Calculated properties

Within r2SCAN on HSE06 geometries, an interstitial nitrogen atom in wurtzite ZnO (charge 0, spin 1/2, about Cs symmetry, nucleus: Zn with 1 N at 1.93 Å and 3 O at 1.96 to 1.97 Å, 1.93 Å from the atom with the most spin) is found to have a zinc-67 nuclear quadrupole coupling constant (NQCC) of -11.3 MHz and a Voronoi atomic spin population ρ of 0.005 electrons. a near-interface germanium interstitial in HfO2/SiO2/strained Si0.75Ge0.25(001) (lattice-matched in plane to Si) (0.9 Å into the Si0.75Ge0.25 from interface 4, the lower (001) face of Si0.75Ge0.25 against SiO2, bonded to 3 O at charge +2, bonded to 2 Si at charge -1) was studied in HISS (remark: one site in one model; the same calculation in HSE06 missed its lab check), where its U_eff (q = 0) equals 1.90 eV. the third activated complex of the reaction in which H3PO4 splits the silicon–oxygen bond of Si(OH)F2-OSiH3 (a cluster mimicking SiO2) in aqueous solution (2 further explicit waters, etchant at 1 mol/L, associative path; at this point: Si-O breaks) was studied in ωB97M-V/SMD//B3LYP-D4, where its Wiberg bond order between the central Si and the leaving O equals 0.28, its IAO charge on the central Si atom equals 2.01 e and its q_IAO(leaving O) equals -0.86 e. Within LC-ωPBE-D3(BJ)/SMD//B3LYP-D4, the breaking of the Al-P bond in a cluster model of AlP, AlCl2(H2O)-PH2, on reaction with HF in the aqueous phase (3 added explicit waters, c(etchant) = 1 mol/L, via initial addition of the new group to the metal) (remark: this method missed its lab check; the change with temperature is unreliable; the metal has fewer neighbors than in many solids, so may react far more easily than its film; the metal may hold too few waters; ωB97M-V's barriers on metals are below measured ones) is found to have a log10 of the Eyring rate constant per bond (s⁻¹) at 80 °C and 1 M etchant of 4.3. Within HSE06 ΔSCF on r2SCAN+rVV10 geometries, an O atom (in CHO2; bonded to C, and to La of the surface; accepting 3 H bonds from O) of reacted HCOOH (split into CHO2 (on La) and H (on O)) on hydroxylated hexagonal La2O3(0001) (10.0 OH/nm²) (adsorbed at an areal density of 0.83/nm²) (remark: not checked against measurements; one of several forms of this termination; the surface is metastable, as it has a lower form; other products may be lower; a little less sure, as it converged slowly) is found to have an O 1s core-level shift (CLS) from the line of O bound to C in gas-phase HCOOH of -3.79 eV. Within r2SCAN, ZrO2 in P21/c (monoclinic baddeleyite phase, a < b < c, β = 99°, sheared on the (011) plane in the [100] direction, other stresses relaxed to zero) is found to have a strain normal to the shear plane at 1.4% shear strain of 0.1 %, a strain normal to the shear plane at 3.5% shear strain of 0.2 %, a strain normal to the shear plane at 7% shear strain of 0.4 %, a strain normal to the shear plane at 10.5% shear strain of 0.5 %, a strain normal to the shear plane at 12.2% shear strain of 0.7 % and a strain normal to the shear plane at 14% shear strain of 1.0 %. antipolar Pbca ZrO2 co-doped with 6.25% La on the cation sublattice and 3.12% F on the anion sublattice (cell and ions relaxed to zero stress, single Zr30La2O62F2 SQS cell) was studied in PBEsol (remark: not checked against measurements), where its short lattice constant of the pseudocubic cell equals 5.072 Å, its intermediate axis length of the pseudocubic unit cell equals 5.122 Å and its length of the longest pseudocubic cell edge equals 5.269 Å. SiH2I2 adsorbed on the clean GaN(10-10) surface (coverage 1.01 per nm², reacted: split into SiH2I (on Ga and N) and I (on Ga), 1 I-Si bond opened) was studied in HSE06-D3//r2SCAN+rVV10 (remark: not checked against measurements; other products may be lower), where its E_ads for reactive adsorption from the gas phase (negative if exothermic) equals -4.01 eV. Within PBEsol on r2SCAN geometries, vacancy-mediated migration of rhodium in TiAl3 in I4/mmm (begun from Rh on an Al site and an Al vacancy, lowest pair configuration with Rh relocated to an Ti site) (remark: not checked against measurements; the host rearranges differently round the pair and the lone vacancy) is found to have an impurity–vacancy binding energy (positive if attractive) of 0.55 eV. the reaction Ru(Me-amd)2(CO)2* → Ru(Me-amd)2(CO)* + CO* on Ru(10-15) precovered with 5.9 Si per nm² (1.69 nm² cell, Me-amd: N,N'-dimethylacetamidinate) was studied in optB88-vdW//rev-vdW-DF2 (remark: the same calculation in rev-vdW-DF2 missed its lab check on clean surfaces' barriers; an adsorbed state may be short-lived; no saddle, as the path falls straight to the products), where its Ea along the proposed path (from the adsorbed reactant) equals 0.04 eV. Within rev-vdW-DF2, CoCp(CO)2 adsorbed on Co/Si-terminated CoSi(100) precovered with 1.9 (Cp) per nm² (slab cell with a surface area of 1.56 nm²) (remark: an adsorbed state may be short-lived) is found to have a d_max(C-C) within the adsorbate of 1.44 Å and a longest C-O bond length in the adsorbate of 1.22 Å. Within r2SCAN, an O atom (bonded to 2 In and 1 Ga; 3.96 Å from the defect) at interstitial H (charge -1; as a hydroxyl; nearest metals Zn at 2.4 Å, Zn at 2.4 Å, Zn at 2.4 Å, Ga at 2.6 Å and In at 2.7 Å) in amorphous In-Ga-Zn oxide (In:Ga:Zn = 1:3:2) (remark: not checked against measurements; a learned potential made the glass; metals trap two of the electrons, and in HSE06 such forms are almost never as stable as charge +1; includes a lasting rearrangement of the glass; without the cell's charged background, about 0.2 eV higher per unit of positive charge; with the core hole its sign may differ) is found to have an initial-state O 1s core-level shift (CLS) from the mean O binding energy in the defect-free film of -0.14 eV and an initial-state O 1s core-level shift (CLS) from the same atom's binding energy in the pristine structure of -0.15 eV.